Calculations on HI adsorbed on Mo(321) with rev-vdW-DF2 (remark: this method missed its lab check on binding energies) yield a harmonic free energy of adsorption at 10 Pa (200 °C) of 0.12 eV, a harmonic free energy of adsorption at 10 Pa (300 °C) of 0.34 eV and a harmonic free energy of adsorption at 10 Pa (400 °C) of 0.56 eV.

With rev-vdW-DF2, we obtain for (CH3)3CNH2 adsorbed on Si-terminated hexagonal MoSi2(10-11) (remark: this method missed its lab check on binding energies) a harmonic free energy of adsorption at 10 Pa (200 °C) of 0.13 eV, a harmonic free energy of adsorption at 10 Pa (300 °C) of 0.40 eV and a harmonic free energy of adsorption at 10 Pa (400 °C) of 0.67 eV.

With r2SCAN+rVV10//rev-vdW-DF2, we obtain for chd adsorbed on Si-terminated C54-TiSi2(111) (chd: 1,3-cyclohexadiene) (remark: the same calculation in rev-vdW-DF2 missed its lab check on binding energies) a harmonic free energy of adsorption at 10 Pa (200 °C) of 0.50 eV, a harmonic free energy of adsorption at 10 Pa (300 °C) of 0.79 eV and a harmonic free energy of adsorption at 10 Pa (400 °C) of 1.07 eV.

With r2SCAN+rVV10//rev-vdW-DF2, we obtain for AlCp adsorbed on Al/Ir-terminated IrAl(110) (remark: the same calculation in rev-vdW-DF2 missed its lab check on binding energies) a harmonic free energy of adsorption at 10 Pa (200 °C) of -2.66 eV, a harmonic free energy of adsorption at 10 Pa (300 °C) of -2.41 eV and a harmonic free energy of adsorption at 10 Pa (400 °C) of -2.17 eV.